Computed values

When the sodium cerium zirconium oxide Na<sub>8</sub>CeZr<sub>3</sub>O<sub>12</sub> (space group C2, monoclinic) is calculated with DFT-HSE06, the volume is 12.9 Å³/atom.